First-principles data

formula & symmetry & method & result \\
\hline
Al3 C5 Zr3 & P6_3/mmc & r2SCAN & states at the Fermi level per eV per atom of its element (Zr 4d) 0.20; states at the Fermi level per eV per atom of its element (Al 3p) 0.006; states at the Fermi level per eV per atom of its element (C 2p) 0.051 \\
P3 S2 Te1 Y6 & C2/m & r2SCAN & states at the Fermi level per eV per atom of its element (Y 4d) 0.55; states at the Fermi level per eV per atom of its element (P 3p) 0.067; states at the Fermi level per eV per atom of its element (Te 5s) 0.003; states at the Fermi level per eV per atom of its element (Te 5p) 0.090; states at the Fermi level per eV per atom of its element (S 3p) 0.071 \\
Ti4SnN2Se & P-6m2 & r2SCAN & states at the Fermi level per eV per atom of its element (Ti 3d) 0.89; states at the Fermi level per eV per atom of its element (Sn 5s) 0.036; states at the Fermi level per eV per atom of its element (Sn 5p) 0.23; states at the Fermi level per eV per atom of its element (N 2p) 0.059; states at the Fermi level per eV per atom of its element (Se 4p) 0.11 \\
MgNiIn4 & Cmcm & r2SCAN & states at the Fermi level per eV per atom of its element (Ni 3d) 0.34; states at the Fermi level per eV per atom of its element (In 5s) 0.073; states at the Fermi level per eV per atom of its element (In 5p) 0.30 \\
Ge1 In4 Po1 Sb2 & I-42m & r²SCAN+rVV10 & states at the Fermi level per eV per atom of its element (Po 6p) 0.003 \\
Ni9 Pt1 Ti2 & P4/mmm & r2SCAN & states at the Fermi level per eV per atom of its element (Ti 3d) 0.31; states at the Fermi level per eV per atom of its element (Ni 3d) 0.84; states at the Fermi level per eV per atom of its element (Pt 5d) 1.07 \\
Au1 Ba1 Ge2 & Cmcm & r2SCAN & states at the Fermi level per eV per atom of its element (Ba 5d) 0.36; states at the Fermi level per eV per atom of its element (Au 5d) 0.14; states at the Fermi level per eV per atom of its element (Ge 4s) 0.055; states at the Fermi level per eV per atom of its element (Ge 4p) 0.44 \\
zinc germanium arsenide & P-4m2 & r2SCAN & states at the Fermi level per eV per atom of its element (Zn 3d) 0.003; states at the Fermi level per eV per atom of its element (Ge 4s) 0.007; states at the Fermi level per eV per atom of its element (Ge 4p) 0.005; states at the Fermi level per eV per atom of its element (As 4s) 0.002; states at the Fermi level per eV per atom of its element (As 4p) 0.037 \\
Cu2 Ge3 Sr3 & Cmcm & r2SCAN & states at the Fermi level per eV per atom of its element (Sr 4d) 0.46; states at the Fermi level per eV per atom of its element (Cu 3d) 0.16; states at the Fermi level per eV per atom of its element (Ge 4s) 0.013; states at the Fermi level per eV per atom of its element (Ge 4p) 0.77 \\
D022 titanium trialuminide & - & r2SCAN & states at the Fermi level per eV per atom of its element (Ti 3d) 1.05; states at the Fermi level per eV per atom of its element (Al 3p) 0.13 \\
Al1 Ca8 Mg2 & Imm2 & r2SCAN & states at the Fermi level per eV per atom of its element (Ca 3d) 0.72; states at the Fermi level per eV per atom of its element (Al 3p) 0.76 \\
Y2NiSb2 & P63/mmc & r2SCAN & states at the Fermi level per eV per atom of its element (Y 4d) 0.30; states at the Fermi level per eV per atom of its element (Ni 3d) 0.18; states at the Fermi level per eV per atom of its element (Sb 5s) 0.001; states at the Fermi level per eV per atom of its element (Sb 5p) 0.058 \\
As2 Ni4 Y1 & R-3m & r2SCAN & states at the Fermi level per eV per atom of its element (Y 4d) 0.36; states at the Fermi level per eV per atom of its element (Ni 3d) 0.67; states at the Fermi level per eV per atom of its element (As 4s) 0.024; states at the Fermi level per eV per atom of its element (As 4p) 0.24 \\
Ag5 Y2 & Ibam & r2SCAN & states at the Fermi level per eV per atom of its element (Y 4d) 1.34; states at the Fermi level per eV per atom of its element (Ag 4d) 0.052 \\
S2 Sc4 Si1 & Cmcm & r2SCAN & states at the Fermi level per eV per atom of its element (Sc 3d) 0.97; states at the Fermi level per eV per atom of its element (Si 3p) 0.10; states at the Fermi level per eV per atom of its element (S 3p) 0.056 \\
B1 In1 Y3 & Pm-3m & r2SCAN & states at the Fermi level per eV per atom of its element (Y 4d) 0.85; states at the Fermi level per eV per atom of its element (In 5s) 0.007; states at the Fermi level per eV per atom of its element (In 5p) 0.89; states at the Fermi level per eV per atom of its element (B 2p) 1.17 \\
NbNiIrAl & I-4m2 & r2SCAN & states at the Fermi level per eV per atom of its element (Nb 4d) 0.18; states at the Fermi level per eV per atom of its element (Ni 3d) 0.18; states at the Fermi level per eV per atom of its element (Ir 5d) 0.067; states at the Fermi level per eV per atom of its element (Al 3p) 0.067 \\
Pd5AuBi2 & Pmma & r2SCAN & states at the Fermi level per eV per atom of its element (Pd 4d) 0.30; states at the Fermi level per eV per atom of its element (Au 5d) 0.072; states at the Fermi level per eV per atom of its element (Bi 6s) 0.048; states at the Fermi level per eV per atom of its element (Bi 6p) 0.43 \\
La3 Mg2 Pt3 & P6_3/mcm & r2SCAN & states at the Fermi level per eV per atom of its element (La 5d) 1.04; states at the Fermi level per eV per atom of its element (La 4f) 0.11; states at the Fermi level per eV per atom of its element (Pt 5d) 0.13 \\
Co3 Pt1 Sc2 & R-3m & r2SCAN & states at the Fermi level per eV per atom of its element (Sc 3d) 0.33; states at the Fermi level per eV per atom of its element (Co 3d) 0.44; states at the Fermi level per eV per atom of its element (Pt 5d) 0.17 \\
Cr1 Fe2 Mn1 & F-43m & r2SCAN & states at the Fermi level per eV per atom of its element (Cr 3d) 0.40; states at the Fermi level per eV per atom of its element (Mn 3d) 0.20; states at the Fermi level per eV per atom of its element (Fe 3d) 0.21 \\
Mg1 Ni1 Zr1 & Cmcm & r2SCAN & states at the Fermi level per eV per atom of its element (Zr 4d) 0.73; states at the Fermi level per eV per atom of its element (Ni 3d) 0.24 \\
Au1 Hf4 Ir1 & P4/mmm & r2SCAN & states at the Fermi level per eV per atom of its element (Hf 5d) 0.40; states at the Fermi level per eV per atom of its element (Ir 5d) 0.64; states at the Fermi level per eV per atom of its element (Au 5d) 0.076 \\
Ac3 As2 Se1 & Immm & r²SCAN+rVV10 & states at the Fermi level per eV per atom of its element (Ac 6d) 0.44; states at the Fermi level per eV per atom of its element (Ac 5f) 0.061; states at the Fermi level per eV per atom of its element (As 4s) 0.001; states at the Fermi level per eV per atom of its element (As 4p) 0.060; states at the Fermi level per eV per atom of its element (Se 4p) 0.036 \\
CeIrSi & P213 & r2SCAN & states at the Fermi level per eV per atom of its element (Ce 5d) 0.27; states at the Fermi level per eV per atom of its element (Ce 4f) 1.02; states at the Fermi level per eV per atom of its element (Ir 5d) 0.16; states at the Fermi level per eV per atom of its element (Si 3p) 0.15 \\
Ca2 Ga6 In1 & P-3m1 & r2SCAN & states at the Fermi level per eV per atom of its element (Ca 3d) 0.30; states at the Fermi level per eV per atom of its element (In 5s) 0.034; states at the Fermi level per eV per atom of its element (In 5p) 0.15; states at the Fermi level per eV per atom of its element (Ga 4s) 0.070; states at the Fermi level per eV per atom of its element (Ga 4p) 0.28 \\
ZrFe3 & R-3m & r2SCAN & states at the Fermi level per eV per atom of its element (Zr 4d) 0.37; states at the Fermi level per eV per atom of its element (Fe 3d) 0.31 \\
YbPdP & I41md & r2SCAN & states at the Fermi level per eV per atom of its element (Yb 5d) 0.18; states at the Fermi level per eV per atom of its element (Yb 4f) 2.72; states at the Fermi level per eV per atom of its element (Pd 4d) 0.18; states at the Fermi level per eV per atom of its element (P 3p) 0.28 \\
ordered AgTe0.5Se1.5 & Immm & r2SCAN & states at the Fermi level per eV per atom of its element (Ag 4d) 0.13; states at the Fermi level per eV per atom of its element (Te 5s) 0.051; states at the Fermi level per eV per atom of its element (Te 5p) 0.15; states at the Fermi level per eV per atom of its element (Se 4p) 0.34 \\
Pt6AlGe & P4/mmm & r2SCAN & states at the Fermi level per eV per atom of its element (Pt 5d) 0.61; states at the Fermi level per eV per atom of its element (Al 3p) 0.012; states at the Fermi level per eV per atom of its element (Ge 4s) 0.001; states at the Fermi level per eV per atom of its element (Ge 4p) 0.018 \\
SrLaCuSi3 & Fmmm & r2SCAN & states at the Fermi level per eV per atom of its element (Sr 4d) 0.68; states at the Fermi level per eV per atom of its element (La 5d) 0.95; states at the Fermi level per eV per atom of its element (La 4f) 0.083; states at the Fermi level per eV per atom of its element (Cu 3d) 0.077; states at the Fermi level per eV per atom of its element (Si 3p) 0.19 \\
Cu2 Sc1 Zr1 & P4/mmm & r2SCAN & states at the Fermi level per eV per atom of its element (Sc 3d) 0.80; states at the Fermi level per eV per atom of its element (Zr 4d) 1.04; states at the Fermi level per eV per atom of its element (Cu 3d) 0.11 \\